Calculated properties

* orthorhombic VNbC2 (Imma): PET-OMAD-S (machine-learned potential) mean atomic volume 10.0 Å³/atom
* orthorhombic ZrMoPd6 (Pmm2), on the lattice of ZrMoNi6: LAK density of states within about 0.2 eV of the Fermi energy 0.489 states/eV per atom
* Bi3AlO6 (R3): PBEsol ρ_calc 8.905 g/cm^3, average nearest-neighbor distance ⟨dNN⟩ 2.060 Å, unit cell dimension a 5.778 Å, lattice parameter c 14.51 Å, average nearest-neighbor distance at the 6-coordinate Bi site 2.388 Å
* LiH (P63/mmc): PET-OMAD-S (machine-learned potential) G_Hill 14.49 GPa, E_Hill 37.20 GPa, ν (Hill average) 0.283 [measured: LiH (Fm-3m): shear modulus = 35.6 GPa (polycrystal, 298 K, 7Li isotope, ultrasound), Young's modulus = 77.6 GPa (polycrystal, 298 K, 7Li isotope, ultrasound), Poisson's ratio = 0.089 (polycrystal, 298 K, 7Li isotope, Voigt average of single-crystal constants, ultrasound)]